First-principles data

formula	system	method	remark	result
an isolated pair of neutral H and Mg atoms	lowest electronic state found, classical scattering by the repulsive part of the potential, by centre-of-mass energy	scalar-relativistic Hartree-Fock	not checked against measurements	MTCS at 100 eV 0.568 Å²; MTCS at 300 eV 0.205 Å²; MTCS at 1000 eV 0.0579 Å²
neutral La atom interacting with a neutral Au atom in vacuum	vs. E_cm, classical scattering on the repulsive part of V(r), lowest state found	scalar-relativistic Hartree-Fock	not checked against measurements	MTCS at 100 eV 5.81 Å²; MTCS at 300 eV 3.88 Å²; MTCS at 1000 eV 2.31 Å²; MTCS at 3000 eV 1.30 Å²
an isolated pair of neutral As and Ru atoms	lowest electronic state found, classical scattering by the repulsive part of the potential, by centre-of-mass energy	scalar-relativistic ωB97M-V	not checked against measurements	MTCS at 100 eV 4.38 Å²; MTCS at 300 eV 2.83 Å²; MTCS at 1000 eV 1.53 Å²; MTCS at 3000 eV 0.816 Å²
neutral Zn atom interacting with a neutral Xe atom in vacuum	vs. E_cm, classical scattering on the repulsive part of V(r), lowest state found	scalar-relativistic PBE0	not checked against measurements	MTCS at 100 eV 4.65 Å²; MTCS at 300 eV 2.91 Å²; MTCS at 1000 eV 1.63 Å²; MTCS at 3000 eV 0.855 Å²
neutral Ge atom interacting with a neutral Pd atom in vacuum	vs. E_cm, classical scattering on the repulsive part of V(r), lowest state found	scalar-relativistic CCSD(T)	not checked against measurements	MTCS at 100 eV 4.35 Å²; MTCS at 300 eV 2.83 Å²
neutral Li atom interacting with a neutral K atom in vacuum	vs. E_cm, classical scattering on the repulsive part of V(r), lowest state found	scalar-relativistic CCSD(T)	not checked against measurements	MTCS at 100 eV 1.74 Å²; MTCS at 300 eV 0.761 Å²; MTCS at 1000 eV 0.283 Å²; MTCS at 3000 eV 0.0920 Å²
neutral C atom interacting with a neutral Te atom in vacuum	vs. E_cm, classical scattering on the repulsive part of V(r), lowest state found	scalar-relativistic r²SCAN	not checked against measurements	MTCS at 100 eV 2.98 Å²; MTCS at 300 eV 1.67 Å²; MTCS at 1000 eV 0.791 Å²; MTCS at 3000 eV 0.340 Å²
an isolated pair of neutral Ti and Kr atoms	lowest electronic state found, classical scattering by the repulsive part of the potential, by centre-of-mass energy	scalar-relativistic PBE0	not checked against measurements	MTCS at 100 eV 4.21 Å²; MTCS at 300 eV 2.49 Å²; MTCS at 1000 eV 1.24 Å²; MTCS at 3000 eV 0.605 Å²
neutral Rh atom interacting with a neutral Cs atom in vacuum	vs. E_cm, classical scattering on the repulsive part of V(r), lowest state found	scalar-relativistic MP2	not checked against measurements; less sure, as one determinant describes the pair poorly; far from CCSD(T), as second order isn't enough	MTCS at 300 eV 3.52 Å²; MTCS at 1000 eV 2.01 Å²; MTCS at 3000 eV 1.09 Å²
neutral Mg atom interacting with a neutral Sb atom in vacuum	vs. E_cm, classical scattering on the repulsive part of V(r), lowest state found	scalar-relativistic MP2	not checked against measurements; less sure, as one determinant describes the pair poorly	MTCS at 100 eV 3.79 Å²; MTCS at 300 eV 2.28 Å²; MTCS at 1000 eV 1.14 Å²
an isolated pair of neutral Cs and Ta atoms	lowest electronic state found, classical scattering by the repulsive part of the potential, by centre-of-mass energy	scalar-relativistic CCSD(T)	not checked against measurements; less sure, as one determinant describes the pair poorly	MTCS at 100 eV 6.01 Å²; MTCS at 300 eV 3.82 Å²
an isolated pair of neutral Co and Xe atoms	lowest electronic state found, classical scattering by the repulsive part of the potential, by centre-of-mass energy	scalar-relativistic LDA	not checked against measurements	MTCS at 100 eV 4.32 Å²; MTCS at 300 eV 2.76 Å²; MTCS at 1000 eV 1.53 Å²; MTCS at 3000 eV 0.808 Å²
neutral Be atom interacting with a neutral Kr atom in vacuum	vs. E_cm, classical scattering on the repulsive part of V(r), lowest state found	scalar-relativistic LDA	not checked against measurements	MTCS at 100 eV 2.33 Å²; MTCS at 300 eV 1.16 Å²; MTCS at 1000 eV 0.492 Å²; MTCS at 3000 eV 0.187 Å²
neutral Na atom interacting with a neutral Kr atom in vacuum	vs. E_cm, classical scattering on the repulsive part of V(r), lowest state found	scalar-relativistic ωB97M-V	not checked against measurements	MTCS at 100 eV 3.34 Å²; MTCS at 300 eV 1.85 Å²; MTCS at 1000 eV 0.906 Å²; MTCS at 3000 eV 0.408 Å²
neutral Cr atom interacting with a neutral Ni atom in vacuum	vs. E_cm, classical scattering on the repulsive part of V(r), lowest state found	scalar-relativistic PBE0	not checked against measurements	MTCS at 100 eV 3.04 Å²; MTCS at 300 eV 1.88 Å²; MTCS at 1000 eV 1.02 Å²; MTCS at 3000 eV 0.541 Å²
neutral C atom interacting with a neutral F atom in vacuum	vs. E_cm, classical scattering on the repulsive part of V(r), lowest state found	scalar-relativistic PBE0	not checked against measurements	MTCS at 100 eV 1.17 Å²; MTCS at 300 eV 0.660 Å²; MTCS at 1000 eV 0.258 Å²; MTCS at 3000 eV 0.0853 Å²
neutral Be atom interacting with a neutral B atom in vacuum	vs. E_cm, classical scattering on the repulsive part of V(r), lowest state found	scalar-relativistic PBE0	not checked against measurements	MTCS at 100 eV 0.887 Å²; MTCS at 300 eV 0.364 Å²; MTCS at 1000 eV 0.114 Å²; MTCS at 3000 eV 0.0299 Å²
neutral V atom interacting with a neutral Rb atom in vacuum	vs. E_cm, classical scattering on the repulsive part of V(r), lowest state found	scalar-relativistic CCSD(T)	not checked against measurements; less sure, as one determinant describes the pair poorly	MTCS at 100 eV 4.11 Å²; MTCS at 300 eV 2.49 Å²; MTCS at 1000 eV 1.29 Å²; MTCS at 3000 eV 0.627 Å²
neutral He atom interacting with a neutral Cr atom in vacuum	vs. E_cm, classical scattering on the repulsive part of V(r), lowest state found	scalar-relativistic ωB97M-V	not checked against measurements	MTCS at 100 eV 1.22 Å²; MTCS at 300 eV 0.568 Å²; MTCS at 1000 eV 0.219 Å²; MTCS at 3000 eV 0.0722 Å²
neutral Si atom interacting with a neutral As atom in vacuum	vs. E_cm, classical scattering on the repulsive part of V(r), lowest state found	scalar-relativistic CCSD(T)	not checked against measurements	MTCS at 100 eV 3.30 Å²; MTCS at 300 eV 1.89 Å²; MTCS at 1000 eV 0.966 Å²; MTCS at 3000 eV 0.447 Å²
neutral Ne atom interacting with a neutral Ir atom in vacuum	vs. E_cm, classical scattering on the repulsive part of V(r), lowest state found	scalar-relativistic LDA	not checked against measurements	MTCS at 100 eV 3.33 Å²; MTCS at 300 eV 2.03 Å²; MTCS at 1000 eV 1.06 Å²; MTCS at 3000 eV 0.531 Å²
neutral Ne atom interacting with a neutral Pt atom in vacuum	vs. E_cm, classical scattering on the repulsive part of V(r), lowest state found	scalar-relativistic ωB97M-V	not checked against measurements	MTCS at 100 eV 3.42 Å²; MTCS at 300 eV 2.09 Å²; MTCS at 1000 eV 1.09 Å²; MTCS at 3000 eV 0.540 Å²
neutral Ne atom interacting with a neutral As atom in vacuum	vs. E_cm, classical scattering on the repulsive part of V(r), lowest state found	scalar-relativistic r²SCAN	not checked against measurements	MTCS at 100 eV 2.74 Å²; MTCS at 300 eV 1.65 Å²; MTCS at 1000 eV 0.788 Å²; MTCS at 3000 eV 0.356 Å²
neutral Al atom interacting with a neutral Ni atom in vacuum	vs. E_cm, classical scattering on the repulsive part of V(r), lowest state found	scalar-relativistic LDA	not checked against measurements	MTCS at 100 eV 2.76 Å²; MTCS at 300 eV 1.69 Å²; MTCS at 1000 eV 0.820 Å²; MTCS at 3000 eV 0.378 Å²